{"compound": "As2Te2Se", "space_group": "P21/c", "method": "r2SCAN", "density [g/cm³]": 5.17, "energy above competing phases [meV/atom]": 1, "cohesive energy [eV/atom]": 2.61}
{"compound": "beryllium molybdate", "space_group": "I-4", "method": "r2SCAN", "net magnetic moment [μB/atom]": 0.00}
{"compound": "Rh6SrAs4", "space_group": "P-6m2", "method": "r2SCAN", "shear modulus [GPa]": 66, "Young's modulus [GPa]": 177}
{"compound": "theta-tantalum mononitride", "space_group": "P-6m2", "method": "r2SCAN", "shear modulus [GPa]": 258, "Young's modulus [GPa]": 625, "experiment": "TaN (hexagonal): Young's modulus 590 GPa"}
{"compound": "SnLi2SiS4", "space_group": "I-42m", "system": "(312) surface", "method": "r2SCAN+rVV10", "surface energy [J/m2]": 0.51}
{"compound": "SrSi7N10", "space_group": "Pc", "method": "r2SCAN+rVV10", "shear modulus [GPa]": 104, "Young's modulus [GPa]": 258}
{"compound": "VNi3Te4", "space_group": "P-43m", "method": "r2SCAN", "bulk modulus [GPa]": 43}
{"compound": "NiW3B3", "space_group": "Cmcm", "method": "r2SCAN", "shear modulus [GPa]": 214, "Young's modulus [GPa]": 535}
{"compound": "SnCu2Se2S", "space_group": "Cmc21", "method": "r2SCAN", "density [g/cm³]": 5.44, "energy above competing phases [meV/atom]": 41, "cohesive energy [eV/atom]": 3.52, "states at Fermi level [per eV per atom]": 0.01}
{"compound": "Sn4Pd15Fe", "space_group": "P4/mmm", "method": "r2SCAN", "remark": "the magnetic order is undecided", "largest atomic moment [μB]": 3.64, "magnetisation [T]": 0.18, "size of the spin polarisation at Fermi level [%]": 19, "lead of parallel spins over the best other order [meV per magnetic atom]": 2}
{"compound": "V3Ca5O12", "space_group": "P212121", "method": "r2SCAN+U", "remark": "the magnetic order is undecided", "net magnetic moment [μB/atom]": 0.00}
{"compound": "Pb2PtNa", "space_group": "Cmcm", "system": "(130) surface", "method": "r2SCAN", "work function [eV]": 3.65}
{"compound": "Ca2SrBaSi2O8", "space_group": "P-3", "system": "(01-11) surface", "method": "r2SCAN", "surface energy [J/m2]": 0.78}
{"compound": "Ti5Te8", "space_group": "C2/m", "system": "(010) surface", "method": "r2SCAN", "surface energy [J/m2]": 0.39}
{"compound": "GaCuTeS", "space_group": "Cc", "method": "HSE06", "formation energy [eV/atom]": -0.54}
{"compound": "Zn2NiBa", "space_group": "Cmcm", "method": "the RPA on the bulk modulus (on r2SCAN's orbitals)", "bulk modulus by the RPA [GPa]": 46.8}